According to r2SCAN+rVV10, Y2TeSeS (R3m, rhombohedral) has a theoretical density of 4.81 g/cm^3, an E_hull (compound itself excluded from the hull) of 133 meV/atom and a cohesion energy of 5.36 eV per atom.
According to GGA-PBE, CuMnF4 (I4/mcm, tetragonal) has a theoretical density of 4.62 g/cm^3, an E_hull (compound itself excluded from the hull) of 103 meV/atom and a cohesion energy of 3.92 eV per atom.
At the GGA-PBE level, Pd5Sn3 (Pbam, orthorhombic) shows a theoretical density of 10.44 g/cm^3, an E_hull (compound itself excluded from the hull) of 54 meV/atom, a cohesion energy of 3.98 eV per atom and a DOS(EF) of 0.48 per eV per atom.
At the r²SCAN level, Cr3N2 (I4/mmm, tetragonal) shows a theoretical density of 6.14 g/cm^3, an E_hull (compound itself excluded from the hull) of 83 meV/atom, a cohesion energy of 4.61 eV per atom and a DOS(EF) of 0.10 per eV per atom.
When FeTiO3 (R-3) is measured, the density is 4.72 g/cm³. At the r2SCAN+U level, FeTiO3 (P-1, triclinic) shows a theoretical density of 4.73 g/cm^3 and an E_hull (compound itself excluded from the hull) of -17 meV/atom.
At the r²SCAN level, MgSnAsP (Pna2_1, orthorhombic) shows a theoretical density of 3.92 g/cm^3, an E_hull (compound itself excluded from the hull) of 2 meV/atom and a cohesion energy of 3.22 eV per atom.
At the optB86b-vdW level, PdSiS3 (C2/m, monoclinic) shows a theoretical density of 3.70 g/cm^3 and an E_hull (compound itself excluded from the hull) of 11 meV/atom.
According to r²SCAN, NbVSi (Pnma, orthorhombic) has a theoretical density of 6.50 g/cm^3, an E_hull (compound itself excluded from the hull) of -66 meV/atom, a cohesion energy of 5.97 eV per atom and a DOS(EF) of 0.38 per eV per atom.